Simulation summary

Hf2ZrAgN in P4/mmm, no. 123 by LDA -> calculated energy gap 0.00 eV
MoW2N6 in C222, no. 21 by r2SCAN+D3(BJ) -> m_e* 0.26 m_e
Cd5Sn3Se8 in R-3m by EV93 -> calculated energy gap 0.00 eV
Cu2CdSiSeTe3 in Cm by r2SCAN0+SOC -> calculated energy gap 2.03 eV
CaCu2P in I-4m2, no. 119 by PET-OMat-S (machine-learned potential) -> B_0 73 GPa
Mn2CoSi in F-43m, no. 216, on the lattice of Mn2RuSi by r²SCAN -> calculated energy gap 0.00 eV
BaCoNiP2 in I-4m2, no. 119 by r²SCAN -> enthalpy of formation -0.87 eV per atom
CdZn3Se2Te2 in Pm, no. 6 by HSE -> calculated energy gap 1.51 eV
Fe4AlGa3Ge4 in I4mm, no. 107 by SevenNet-l3i5 (machine-learned potential) -> transverse wave speed c_T in a polycrystalline solid 2.250 km s⁻¹, Debye temperature (elastic) 307.7 K
Zr2InN in P63/mmc, -1% biaxial strain in the (11-20) plane by r²SCAN -> volume per atom 17.2 A^3/atom
In3GaP3Sb in R3m by r²SCAN (remark: without LO-TO splitting) -> highest optical phonon frequency at Γ 352 cm-1
Cd2Zn4S3Se3 in P3m1, +0.5% biaxial strain in the (10-10) plane by GGA-PBEsol -> strain energy E_s 0.379 meV/atom, average in-plane stress (tensile positive) 0.541 GPa
TiNbRu3Al in Amm2, no. 38 by GGA-PBEsol (remark: without LO-TO splitting) -> highest optical phonon frequency at Γ 329 cm-1
Fr2Mn2BrCl5 in Amm2, no. 38, +2.4% uniaxial strain along [100] by HSE (remark: not the ground state) -> calculated energy gap 4.37 eV
LiRuIn2 in Fm-3m, no. 225 by GAM -> calculated energy gap 0.00 eV
Hf2InB2 in Cmmm by r2SCAN-L -> electronic density of states near the Fermi level (within about 0.2 eV) 0.319 states/eV per atom